Computed values

Ba4IrO6 (R-3c) by DFT (r2SCAN) -> elastic modulus c11 130 GPa, elastic modulus c12 67.5 GPa, elastic modulus c13 55.7 GPa, elastic modulus c33 175 GPa, elastic modulus c44 38.5 GPa, elastic modulus c14 1.8 GPa